DFT results

Within DFT-PBEsol, the lithium hexafluorohafnate(101̄0) surface (P3̄1m) (thickness t = 12.9 Å) is found to have a mean nearest-neighbour (NN) spacing of 1.967 angstrom, a vertical distance between the film's topmost and bottommost nuclei of 11.44 angstrom and a minimum nearest-neighbour distance of 1.876 angstrom.
The (11-20) surface of Ca2N (R-3m) (7.2 Å film) was studied in PET-MAD-S 1.6 (machine-learned potential), where its specific surface energy equals 0.87 J m⁻².
GeSi5N8 (Pm) was studied in DFT-PBE, where its lattice parameter a equals 7.722 angstrom, its length of lattice vector b equals 2.957 angstrom and its lattice constant c equals 7.746 angstrom.
ordered Si₀.₅Ge₀.₅ (Imm2) was studied in HSE06@PBE, where its theoretical largest energy gap near the Fermi level equals 0.996 eV and its theoretical energy of the lowest unoccupied state relative to the highest occupied state equals 0.996 eV. Experiment gives Si0.5Ge0.5 (alloy, amorphous) an optical gap of 1.45 eV (film, hydrogenated a-Si,Ge:H, about 50 at.% Ge, glow discharge, Tauc plot).
Within HSE06@PBE, a 2D form of BiSbSeTe₂ (C2/m) (1L) is found to have a CBM depth below vacuum of 4.12 eV.
ilmenite-type magnesium metastannate (R3̄) was studied in DFT-PBE, where its ΔEf equals -2.09 eV/atom.
A (110) slab of aluminum arsenide (around 12 Å in thickness) was studied in DFT-PBE, where its lattice parameter a equals 4.056 angstrom, its length of lattice vector b equals 5.736 angstrom, its mean nearest-neighbour (NN) spacing equals 2.464 angstrom and its thickness between the outermost atoms equals 10.60 angstrom.
AgAl₃ (C2/m) was studied in PET-OMAD-S (machine-learned potential), where its volume equals 16.2 Å3/atom.
A neutral Cs monovacancy (V_Cs) in B2 cesium bromide (periodic cell with 32 atoms) was studied in DFT-PBE, where its theoretical largest energy gap near the Fermi level equals 4.787 eV and its theoretical energy of the lowest unoccupied state relative to the highest occupied state equals 0.000 eV. As measured, undoped CsBr (CsCl type, Pm-3m) has a band gap of 7.3 eV (mostly low-temperature values).
Within AM05, Fe replacing Ir (Fe_Ir) in IrCo₃Si₄ (R3) (1 of 4 replaced) (remark: doubtful: it includes the strain energy of another functional's geometry) is found to have an energy of substitution of -0.07 eV.
the Sc₂AlN₃(100) surface (Cmc2₁) (thickness t = 10.6 Å) was studied in DFT (LDA), where its CBM depth below vacuum equals 2.09 eV.
Within DFT-PBE, C replacing N (C_N) (next to 6 Sc) in Sc₅AlN₆ (C2/m) (1 of 12 replaced) (remark: doubtful) is found to have a cell spin magnetic moment of 0.078 μB and a maximum site-projected spin moment of 0.028 μB.